Calculated properties

| Crystal | System | Method | Mean bond length from Al to the ligand's carboxyl O [Å] | Mean bond length from Al to the ligand's amine N [Å] | Mean bond length from Al to water [Å] | Number of hydrogen bonds donated to the outer waters | Number of hydrogen bonds accepted from the outer waters |
|---|---|---|---|---|---|---|---|
| [Al(C₁₀H₁₃N₂O₈)(H₂O)](aq) | octahedral, singlet, ligand bound by 2 amine N and 3 carboxyl O, protonated at carboxyl O; ligand, in any protonation state: ethylenediaminetetraacetate | B3LYP-D4/C-PCM with 12 explicit outer waters | 1.878 | 2.115 | 1.842 | 2 | 6 |